Crystal	Symmetry	System	experiment	Method	Remark	Surface energy [J m-2]
Cd4ZnS4Se	Imm2	(010) surface, 6.1 Å film	-	DFT-PBEsol	-	0.45
LaZnSi	I4̄m2	(100) face, film 6.3 angstroms in thickness	-	DFT (LDA)	doubtful: it includes the strain energy of another functional's geometry	1.42
Mg6AuGa	I4/mmm	(100) surface, 12.3 Å film	-	DFT-PBEsol	-	0.70
V₃Rh₂Pt	P4/mmm	(110) face, film 5.7 angstroms in thickness	-	optB88-vdW	doubtful: it includes the strain energy of another functional's geometry	2.73
MgTa4Rh5	P4/mmm	(101) surface, 11.4 Å film	-	DFT (LDA)	doubtful: it includes the strain energy of another functional's geometry	2.73
Np	P4/nmm	(100) surface, 11.4 Å film	-	MS-B86bl	doubtful: it includes the strain energy of another functional's geometry	2.15
La₂Co₂Ge₂N	C2/m	(010) face, film 9.8 angstroms in thickness	-	DFT-HSE06	doubtful: it includes the strain energy of another functional's geometry	1.40
In₂TiF₆	C2/m	(010) face, film 7.5 angstroms in thickness	-	DFT-PBEsol	-	0.11
Mg₅Rh₄Ga₂	P1̄	(001) face, film 22.4 angstroms in thickness	-	DFT-HSE06	doubtful: it includes the strain energy of another functional's geometry	1.71
ZrAg₅	C2/m	(100) face, film 13.1 angstroms in thickness	-	MACE-MPA-0 (machine-learned potential)	-	0.90
Ti₂CoAl	R3m	(112̄0) face, film 8.5 angstroms in thickness	-	DFT-PBEsol	-	1.73
titania (TiO₂)	Pnma	(001) face, film 13.6 angstroms in thickness	TiO2 (rutile, P42/mnm): mean surface energy = 2.2 J/m² (calorimetry)	DFT-PBEsol	-	0.79